HfZrSn4 (Amm2) was studied in DFT (r2SCAN), where its absorptive part ε_2 of the interband dielectric function averaged from 800 to 2500 nm equals 35.
Within hybrid DFT (HSE06), MgGa2SiAs4 (I-42m) is found to have a theoretical E_g (direct) of 1.55 eV and a theoretical E_gap with SO coupling of 1.48 eV.
AlAg4Li4 (I4/mmm, no. 139) was studied in DFT (r2SCAN), where its density of states at the Fermi energy equals 0.32 per eV per atom.
InCaP (Pnma, no. 62) was studied in r²SCAN+rVV10, where its In 5s electron count per atom (filled states) equals 1.5, its In 5s-band center vs. VBM (occupied states) equals -5.28 eV, its In 5p electron count per atom (filled states) equals 2.0, its P 3p electron count per atom (filled states) equals 4.2 and its P 3p-band center vs. VBM (occupied states) equals -3.34 eV.